Q: What does binary-encounter-Bethe (BEB) theory on Hartree-Fock orbitals with an ωB97M-V threshold give for gaseous SbOBr3 (name: tribromooxoantimony) (remark: not checked against measurements)?
A: The total ionisation cross section σ$_{ion}$ for 12 eV electrons is 0.376 Å² and the total ionisation cross section σ$_{ion}$ for 15 eV electrons is 2.32 Å².

Task: estimate the binary-encounter-Bethe (BEB) theory on G0W0 levels//ωB97X-D3(BJ) result for gaseous ZnCl(O2CH) (name: chloro(formato)zinc) (remark: not checked against measurements).
Answer: total ionisation cross section σ$_{ion}$ for 12 eV electrons 0.0599 Å², total ionisation cross section σ$_{ion}$ for 15 eV electrons 1.07 Å², total ionisation cross section σ$_{ion}$ for 20 eV electrons 3.04 Å², total ionisation cross section σ$_{ion}$ for 30 eV electrons 6.24 Å², total ionisation cross section σ$_{ion}$ for 50 eV electrons 9.36 Å² and total ionisation cross section σ$_{ion}$ for 70 eV electrons 10.4 Å²

Q: What does binary-encounter-Bethe (BEB) theory on G0W0 levels//ωB97X-D3(BJ) give for gaseous BBr3(CO) (name: tribromo(carbonyl)boron) (remark: not checked against measurements)?
A: The total ionisation cross section σ$_{ion}$ for 12 eV electrons is 0.988 Å², the total ionisation cross section σ$_{ion}$ for 15 eV electrons is 3.65 Å², the total ionisation cross section σ$_{ion}$ for 20 eV electrons is 7.77 Å², the total ionisation cross section σ$_{ion}$ for 30 eV electrons is 13.1 Å², the total ionisation cross section σ$_{ion}$ for 50 eV electrons is 16.9 Å² and the total ionisation cross section σ$_{ion}$ for 70 eV electrons is 17.4 Å².

Q: What does binary-encounter-Bethe (BEB) theory on G0W0 levels//ωB97X-D3(BJ) give for gaseous WF6(PMe3) (name: hexafluoro(trimethylphosphine)tungsten) (remark: not checked against measurements)?
A: The total ionisation cross section σ$_{ion}$ for 12 eV electrons is 0.136 Å², the total ionisation cross section σ$_{ion}$ for 15 eV electrons is 0.905 Å², the total ionisation cross section σ$_{ion}$ for 20 eV electrons is 5.17 Å², the total ionisation cross section σ$_{ion}$ for 30 eV electrons is 12.7 Å², the total ionisation cross section σ$_{ion}$ for 50 eV electrons is 20.0 Å² and the total ionisation cross section σ$_{ion}$ for 70 eV electrons is 22.6 Å².

Q: What does binary-encounter-Bethe (BEB) theory on G0W0 levels//ωB97X-D3(BJ) give for gaseous ZrOCl2 (name: dichlorooxozirconium) (remark: not checked against measurements)?
A: The total ionisation cross section σ$_{ion}$ for 12 eV electrons is 0.0584 Å², the total ionisation cross section σ$_{ion}$ for 15 eV electrons is 1.79 Å², the total ionisation cross section σ$_{ion}$ for 20 eV electrons is 4.87 Å², the total ionisation cross section σ$_{ion}$ for 30 eV electrons is 8.75 Å², the total ionisation cross section σ$_{ion}$ for 50 eV electrons is 11.9 Å² and the total ionisation cross section σ$_{ion}$ for 70 eV electrons is 12.6 Å².

Q: What does binary-encounter-Bethe (BEB) theory on G0W0 levels//ωB97X-D3(BJ) give for gaseous CHCl2Br (name: bromodichloromethane) (remark: not checked against measurements)?
A: The total ionisation cross section σ$_{ion}$ for 12 eV electrons is 0.266 Å², the total ionisation cross section σ$_{ion}$ for 15 eV electrons is 2.05 Å², the total ionisation cross section σ$_{ion}$ for 20 eV electrons is 5.18 Å², the total ionisation cross section σ$_{ion}$ for 30 eV electrons is 9.40 Å², the total ionisation cross section σ$_{ion}$ for 50 eV electrons is 12.7 Å² and the total ionisation cross section σ$_{ion}$ for 70 eV electrons is 13.1 Å².